[DFT-PBEsol] tetragonal Sr2Mn3As2O2 (I-4m2, No. 119), lattice fixed to that of Ba2Mn3As2O2 (remark: without LO-TO splitting): highest zone-center phonon = 435 cm⁻¹
[HISS] rhombohedral Al5P3AsSb (R3m, No. 160): theoretical band gap = 0.89 eV
[hybrid DFT (HSE06)] WPd3 (P63/mmc): lowest optical phonon at the zone centre (negative if imaginary) = 94.37 cm⁻¹
[DFT (r2SCAN)] orthorhombic Ga5AlP4Sb2 (Pmm2, No. 25): volume = 22.9 Å³ per atom
[DFT (LDA)] wurtz-kesterite Ag2ZnSiS4, ε_[001] = -3%, uniaxial: energy relative to the unstrained cell = 2.950 meV/atom, uniaxial stress, positive in tension = -1.511 GPa
[hybrid DFT (HSE06)] cubic MgRh2Al (Fm-3m, No. 225): theoretical band gap = 0.00 eV
[mBEEF] monoclinic Hf2ZrSe6 (Cm, No. 8): theoretical band gap = 0.95 eV
[hybrid DFT (HSE06)] hexagonal YZrPt4Al2 (P-6m2, No. 187): density of states within about 0.2 eV of the Fermi level = 0.495 states/eV per atom
[DFT (r2SCAN)] trigonal CoNiCuAl3 (P3m1, No. 156), +0.8% biaxial strain parallel to (11-20): electron-phonon coupling constant λ = 0.199, electrons' mean free path at 300 K = 19.66 nm
[PET-OMat-S+D3(BJ) (machine-learned potential)] Sc2In2AlN5 (R-3m): shear modulus (Hill average) = 116.2 GPa, Young's modulus (Hill average) = 291.7 GPa, elastic constant C11 = 376.1 GPa, elastic constant C12 = 132.1 GPa, elastic constant C13 = 93.53 GPa, elastic constant C33 = 395.3 GPa
[DFT-PBEsol] Zr2N2O (I4/mmm) (remark: doubtful: two programs disagree under PBEsol): volume = 17.6 Å³ per atom
[hybrid DFT (HSE06)] tetragonal Au4Al3 (I4/mmm, No. 139): theoretical band gap = 0.00 eV
[rVV10] orthorhombic BSeCl (Amm2, No. 38), ε = +2% along [010], all other strain components zero (remark: without LO-TO splitting): highest zone-center phonon = 945 cm⁻¹
[vdW-DF3-opt2] tetragonal AuSb (I4/mmm, No. 139): formation energy = -0.01 eV per atom
[optB88-vdW] CsKAuAs (Ama2): volume = 33.5 Å³ per atom
[r²SCAN+SOC] hexagonal TiIrGe (P-6m2, No. 187): volume = 15.0 Å³ per atom
[OFR2] ZrAuHg4 (P6/mmm): volume = 20.6 Å³ per atom
[DFT-PBEsol] alpha-Si3N4, ε_biax = +4.5% in the (11-20) plane, all other strains zero (remark: doubtful: the cell isn't fully relaxed): lowest optical phonon at the zone centre (negative if imaginary) = 202.4 cm⁻¹, mean electronic relative permittivity = 4.502, long-wavelength refractive index (mean over directions) = 2.122; vs observed: unstrained Si3N4 (amorphous): electronic permittivity = 3.8; unstrained Si3N4 (α, P31c): refractive index = 2.1 (single crystal)
[hybrid DFT (HSE06)] tetragonal SrAg2GaGe (I4mm, No. 107): volume = 22.0 Å³ per atom
[MS0] hexagonal Mg3Y3Zn2Al (P-62m, No. 189): volume = 23.1 Å³ per atom
[hybrid DFT (HSE06)] rhombohedral MgCd4Se2Te3 (R3m, No. 160), under 4 GPa pressure: lattice constant a = 4.390 Å, lattice constant c = 53.79 Å, density = 5.630 g/cm³, mean distance to the nearest neighbour = 2.664 Å, shortest distance from Se to its first shell of neighbours = 2.596 Å, longest distance from Se to its first shell of neighbours = 2.643 Å
[MS0] rhombohedral InAlS3 (R3m, No. 160): electron effective mass = 0.54 electron masses
[rSCAN] Hf4SnC2As (P-6m2): density of states within about 0.2 eV of the Fermi level = 0.246 states/eV per atom
[DFT (r2SCAN)] HgGaSe2 (R-3m): theoretical band gap = 0.00 eV